Compound & Space group & Case & Method & Remark & Defect relaxation volume [Å³] \\
\hline
iridium oxide & P4_2/mnm, no. 136 & V_Ir–S complex, S next to 3 O & r2SCAN & rough, from a coarse k-mesh & 1.5 \\